First-principles data

compound, symmetry, system, theory, remark, result
InGaZnO4 (amorphous), -, "In atom (bonded to 6 O at 2.03 to 2.26 Å), defect-free quenched configuration #5", DFT (r2SCAN), "such values missed their lab check, which had only other elements; a learned potential made the glass", ¹¹⁵In quadrupole coupling C_Q (eQV_zz/h) -206 MHz; EFG asymmetry parameter η 0.56
native-oxide model for ruthenium consisting of a disordered RuO2 layer on Ru(0001) with 3.8 OH per square nanometre, -, "tricarbonyl(trimethylenemethane)ruthenium adsorbed on a full inhibitor layer of butanethiol (bound by BuSH + OH* → C4H9S* + H2O; 3.8 per nm²), less one molecule per cell,, at a gas pressure of 10 Pa, in a 1.57 nm² simulation cell", transition-state theory on rev-vdW-DF2//r2SCAN+rVV10, not checked against measurements; its electronic state is in doubt; one patch of a glass that a learned potential made; the reference layer relaxed to a lower form; with estimated vibrations, "log10 θeq of the intact molecule at 250 °C, neglecting reactions -9.7"
gas-phase reaction In(allyl) → In + allyl, -, -, ωB97M-V//PBE0-D3(BJ), not checked against measurements; spin-orbit coupling is treated only roughly, "reaction enthalpy for bond cleavage at 298 K 181.3 kJ/mol; reaction Gibbs energy, ΔrG, at T = 298 K and p = 1 bar 147 kJ/mol; reaction Gibbs energy, ΔrG, at T = 500 K and p = 1 bar 123 kJ/mol; reaction Gibbs energy, ΔrG, at T = 700 K and p = 1 bar 100 kJ/mol"
amorphous InGaO_x (In/Ga = 1/1), -, "In atom (bonded to 6 O; 2.62 Å from the defect) at interstitial H (charge +1; as a hydroxyl; nearest metals Ga at 2.4 Å, In at 2.6 Å, Ga at 2.9 Å, In at 3.0 Å and In at 3.2 Å)", LAK on r2SCAN geometries, "such values missed their lab check, which had only other elements; a learned potential made the glass; the sign means little, as η is near 1", ¹¹⁵In quadrupole coupling C_Q (eQV_zz/h) 202 MHz
SiH3Cl on clean Rh(111), -, "coverage 1.01 per nm², reacted: split into SiCl (on Rh) and 3 × H (on Rh), 3 Si-H bonds opened", vdW-DF2, the same calculation in r2SCAN+rVV10 missed its lab check, "ΔE_ads, reactive, from the gas phase (exothermic < 0) -2.13 eV"
SiHOH* dissociation into OH* and SiH* on Ru(0001), -, -, harmonic transition-state theory on r2SCAN+rVV10//rev-vdW-DF2, "the same calculation in rev-vdW-DF2 missed its lab check on barriers; a bond is so stretched that an adsorbate may be little more than its pieces; the barrier may be far too high, as the path may not begin at the reactant's lowest pose", log10 of the rate constant of the forward reaction in s⁻¹ at 200 °C -3.9; log10 of the rate constant of the forward reaction in s⁻¹ at 300 °C -1.1; log10 of the rate constant of the forward reaction in s⁻¹ at 400 °C 0.8
wurtzite aluminum nitride, P63mc, "substitutional C on the Al site, q = -1, with off-site relaxation of the carbon atom", DFT (r2SCAN), -, 4th shortest C···N contact distance among N atoms adjacent to C or to its initial position 3.11 Å; stretching constant k(C–N) for the 4th nearest N among atoms neighboring C or its starting site -0.2 eV/Å²
β-Si3N4(0001) surface with 6.0 NH2 and 6.0 NH groups per nm², -, "Si atom (in C2H9N2Si; bonded to H and 2 N, and to N of the surface) of the adsorbed product of the step N-SiH(NMe2)2* + NH3 → N-SiH(NH2)(NMe2)* + HNMe2 (earlier: SiH(NMe2)3 binds at N-H and loses NMe2 as HNMe2), 0.67 nm⁻² coverage", PBEsol ΔSCF on r2SCAN+rVV10 geometries, not checked against measurements; the product may have lower forms, core-level Si 2p3/2 binding-energy shift (relative to Si bonded to H and 3 N in gaseous SiH(NMe2)3) -1.09 eV